* SiOCH, modeled as methylated amorphous SiO₂ with 2.8 Si-CH₃ and 1.4 OH per nm², reaction O-H* + HfCl4 → O-HfCl3* + HCl at a full inhibitor layer of butylphosphonic acid (bound by BuPO3H2 + OH* → PC4H10O3* + H2O; 0.7 per nm²), 1.45 nm² surface unit cell, gas-phase pressure of 10 Pa: transition-state theory on HSE06-D3(BJ)//r²SCAN+rVV10 (remark: not checked against measurements; one patch of a glass that a learned potential made; the slab may have a lower form; with estimated vibrations) log10 of the net rate per site in s⁻¹ at 150 °C, ignoring competing reactions -8.9, log10 of the net rate per site in s⁻¹ at 250 °C, ignoring competing reactions -4.7, log10 of the net rate per site in s⁻¹ at 350 °C, ignoring competing reactions -1.9
* clean Ru(0001) surface, reaction [C6H17N2Si]* + Ru(tmm)(CO)3 → [C6H17N2Si]Ru(tmm)(CO)2* + CO (Ru(tmm)(CO)3 = tricarbonyl(trimethylenemethane)ruthenium) at a full inhibitor layer of bis(dimethylamino)dimethylsilane (bound by SiMe2(NMe2)2 → SiC6H17N2* + ½ H2; 1.9 per nm²), 1.57 nm² surface unit cell, gas-phase pressure of 10 Pa: transition-state theory on rev-vdW-DF2//r²SCAN+rVV10 (remark: not checked against measurements; an unconfirmed saddle; with estimated vibrations) log10 of the net rate per site in s⁻¹ at 150 °C, ignoring competing reactions -19.1, log10 of the net rate per site in s⁻¹ at 250 °C, ignoring competing reactions -15.7, log10 of the net rate per site in s⁻¹ at 350 °C, ignoring competing reactions -13.4
* amorphous Al₂O₃ surface with an OH density of 7.2 nm⁻², reaction O-H* + MoO2Cl2 → O-MoO2Cl* + HCl at a full inhibitor layer of ethanol (bound by EtOH + OH* → C2H5O* + H2O; 5.4 per nm²), less one molecule per cell,, 1.11 nm² surface unit cell, gas-phase pressure of 10 Pa: transition-state theory on HSE06-D3(BJ)//r²SCAN+rVV10 (remark: not checked against measurements; one patch of a glass that a learned potential made; the slab has a lower form; with estimated vibrations) log10 of the net rate per site in s⁻¹ at 250 °C, ignoring competing reactions 3.7, log10 of the net rate per site in s⁻¹ at 400 °C, ignoring competing reactions 2.6, log10 of the net rate per site in s⁻¹ at 550 °C, ignoring competing reactions 2.0
* clean Mo(110) surface, reaction Mo(NMe2)4 → C8H23MoN4* + H* (by C-H scission; Mo(NMe2)4 = tetrakis(dimethylamido)molybdenum) at a full inhibitor layer of butanethiol (bound by BuSH → C4H9S* + ½ H2; 5.9 per nm²), 1.54 nm² surface unit cell, gas-phase pressure of 10 Pa: transition-state theory on rev-vdW-DF2//r²SCAN+rVV10 (remark: not checked against measurements; a structure isn't fully relaxed; from a constrained structure, not a true saddle; its electronic state is in doubt; the final products' energy is unknown; the inhibitors move aside, over an unknown barrier; with estimated vibrations) log10 of the net rate per site in s⁻¹ at 150 °C, ignoring competing reactions -84.9, log10 of the net rate per site in s⁻¹ at 250 °C, ignoring competing reactions -69.7, log10 of the net rate per site in s⁻¹ at 350 °C, ignoring competing reactions -59.4